1. scission of CH$_3$OH* into CH$_3$O* and H* on the (100) face of the δ phase of Ni$_2$Si terminated by Ni (axes b < a < c): harmonic transition-state theory on RPBE//rev-vdW-DF2 log₁₀ of the forward rate constant k$_f$ (s⁻¹) at 200 °C 2.3, log₁₀ of the forward rate constant k$_f$ (s⁻¹) at 300 °C 4.1, log₁₀ of the forward rate constant k$_f$ (s⁻¹) at 400 °C 5.4, log10 of the reverse rate constant in s⁻¹ at 300 °C, per site at unit coverages 2.9, log10 of the probability of reaction per surface impingement from the gas at 300 °C -9.6
2. the fifth transition state in the aqueous cleavage of the Ge-O bond of GeCl3-OGeH3 (a cluster model of GeO2) by H2O2 (keeping its O-O bond), 3 further explicit waters, etchant at 1 mol/L, associative path; at this point: H transfer: ωB97M-V/SMD//B3LYP-D4 Ge-O WBO (bond to leaving group) 0.40, net atomic charge of the germanium centre from intrinsic atomic orbitals 1.26 e, partial charge on the leaving oxygen from intrinsic atomic orbital analysis -0.75 e
3. amorphous InGaZnO4 with 6.9 OH per nm², Al atom (in C3H8AlO2; bonded to 2 O, and to 2 O of the surface) of the adsorbed product of the step O-AlMe(OiPr)* + H2O → O-Al(OH)(OiPr)* + CH4 (earlier: AlMe2(OiPr) monomer binds at O-H and loses Me as CH4), coverage 0.86 per nm²: r2SCAN+rVV10 (remark: one small patch, and a learned potential made the glass; the surface is metastable, as it has a lower form; the product may have lower forms) shortest Al–O bond length 1.70 Å, longest Al-O bond distance 1.84 Å, closest Al–O contact distance to the surface 1.75 Å, max. Al-O bond length (adsorbate-substrate) 1.78 Å, vertical distance above the highest heavy atom of the adsorbate-free surface 0.6 Å
4. hexagonal Al-W compound Al$_5$W (#182), $\mathrm{V_{W}}$: RPBE + defect scattering theory (remark: not checked against measurements; only the initial slope, as a whole at.% may add far less) direction-averaged residual resistivity per atomic percent in the dilute limit 110 μΩ cm per at.%
5. amorphous In-Ga oxide (In:Ga = 3:1), O atom (neighbours Ga at 2.06 Å (which has 4 O), In at 2.09 Å (4 O), In at 2.20 Å (6 O), In at 2.63 Å (6 O); 2.82 Å from the defect) at an O vacancy (charge +1; the missing O was bonded to 3 In and 1 Ga; nearest metals Ga at 1.7 Å, In at 1.9 Å, In at 2.4 Å, In at 3.2 Å and Ga at 3.4 Å): HSE06 on r2SCAN geometries (remark: a learned potential made the glass; it may ionize in a larger cell; this form is never the stable one in HSE06) s-channel spin population in the atom's projector augmented-wave sphere 0.015 electrons, n$_p$↑ − n$_p$↓ within the atomic PAW sphere 0.062 electrons
6. one Sc atom on free-standing monolayer h-BN with an isolated B vacancy, rim-substituted by 3 O atoms: RPBE on r2SCAN+rVV10 geometries (remark: not checked against measurements) through-plane migration barrier across the sheet from the landing site 1.94 eV
7. gaseous Sn(OtBu)4, name: tetrakis(tert-butoxo)tin: ωB97M-V without VV10//ωB97X-D3(BJ) permanent dipole moment 0.01 D
8. 4H-SiC (#186), $\mathrm{Cu_{Si}}$, 4H polytype, charge -2, spin 1/2, on the hexagonal site of Si, about Cs symmetry, nucleus: Cu with 4 C at 2.01 to 2.05 Å, part of the defect and with the most spin: DD-PBE0 on HSE06 geometries (remark: transition-metal guests' couplings missed their lab check; the orbital term is left out, and may be large) ⁶³Cu anisotropic hyperfine constant b (A∥ = a + 2b) -144 MHz
9. H2O adsorbed on α-cristobalite SiO2(101) with 4.9 Cl per nm², coverage 0.61 per nm², intact: r2SCAN+rVV10 sum of the net atomic Bader charges over the adsorbate 0.00 e, shift in the local vacuum level above the surface upon adsorption -0.24 eV
10. reaction Ta(N(CH3)2)3(NH)* → Ta(HN(CH3)2)(N(CH3)2)2N* on N-terminated ε-TaN(10-11): rev-vdW-DF2 (remark: this method missed its lab check) transition-state energy relative to the adsorbed reactant 1.34 eV
11. interstitial Sb in organosilicate glass (SiCOH) with a CH3/Si ratio of 2/3, charge +1, Fermi level at the gap centre, ⟨lowest-energy site⟩ averaged over the simulation cells: DD-PBE0 on r2SCAN geometries (remark: not checked against measurements; the glass is a bond-switching model) solution energy relative to an isolated Sb atom 0.00 eV
12. cubic Al (#225), sheared along [001] on (110), cell otherwise free to relax: RPBE true shear stress at a shear strain of 1.4% 0.45 GPa, true shear stress at a shear strain of 3.5% 1.13 GPa, true shear stress at a shear strain of 7% 2.25 GPa, true shear stress at a shear strain of 10.5% 3.38 GPa, true shear stress at a shear strain of 14% 4.43 GPa, true shear stress at a shear strain of 17.5% 5.44 GPa